Calculated properties

Formula  Space group  Functional  Refractive index in the long-wavelength limit  Clamped-ion dielectric permittivity ε(∞)  Real refractive index (589 nm)  Long-wavelength birefringence  589 nm birefringence  V-number
triclinic C10H8O2  P-1  r2SCAN+rVV10 shifted to the HSE06 gap  1.74  3.03  1.77  0.079  0.086  41
monoclinic VH2P3O10  P21/c  r2SCAN+U shifted to the HSE06 gap  1.60  2.56  1.61  0.038  0.042  54